First-principles data

1. CaPd6In6 [C2/m], neutral Pd-on-In antisite (14-fold site), 26-atom cell, from the pure elements: vdW-DF3-opt2 (remark: doubtful: it includes the strain energy of another functional's geometry) formation energy 0.46 eV
2. Ga2Al5PAs6 [Cm], neutral P on the Ga site (next to 4 As), pure-element reservoirs, 28-atom supercell: DFT-HSE06 (remark: doubtful: it includes the strain energy of another functional's geometry) formation energy 3.00 eV
3. Sr-Y-Zn-Ga compound SrYZn2Ga2 [P-3m1], neutral Ga on the Y site, pure-element reservoirs, 24-atom supercell: DFT-r2SCAN formation energy 2.80 eV
4. CdZn3S2Te2 [P3m1], neutral Cd vacancy, 32-atom cell, from the pure elements: DFT-PBEsol (remark: doubtful) formation energy 2.76 eV
5. Al6As5Sb [R3], neutral Al vacancy (site 4 of 4), pure-element reservoirs, 48-atom supercell: DFT (LDA) (remark: doubtful: it includes the strain energy of another functional's geometry) formation energy 4.26 eV
6. PtSSe [P3m1], neutral Se self-interstitial, pure-element reservoirs, 36-atom supercell: DFT (LDA) (remark: doubtful: it includes the strain energy of another functional's geometry) formation energy 1.13 eV
7. Ca7Sn2GeN2 [Cmmm], neutral Sn on the Ca site (site 1 of 4), pure-element reservoirs, 24-atom supercell: DFT-r2SCAN formation energy 1.82 eV
8. V3Mo5N8 (vanadium molybdenum nitride) [P2/m], neutral vanadium vacancy (site 1 of 2), pure-element reservoirs, 32-atom supercell: DFT-PBEsol formation energy 2.14 eV
9. CdHg2S3 (cadmium mercury sulfide) [I-4m2], neutral Hg on the S site (next to 4 Hg), pure-element reservoirs, 30-atom supercell: DFT-HSE06 (remark: doubtful: it includes the strain energy of another functional's geometry) formation energy 2.94 eV
10. ordered CdS0.125Te0.875 [Amm2], neutral Te vacancy (site 1 of 4), pure-element reservoirs, 32-atom supercell: DFT-r2SCAN formation energy 2.67 eV
11. La-Zn-Al compound La2Zn2Al3 [P21/m], neutral Zn vacancy, pure-element reservoirs, 28-atom supercell: OFR2 (remark: doubtful: it includes the strain energy of another functional's geometry) formation energy 1.40 eV
12. Hf2NbTe6 (hafnium niobium telluride), neutral Te vacancy (next to 1 Hf and 2 Nb) in a sheet, pure-element reservoirs, 27-atom supercell: DFT-HSE06 (remark: doubtful: it includes the strain energy of another functional's geometry) formation energy 1.53 eV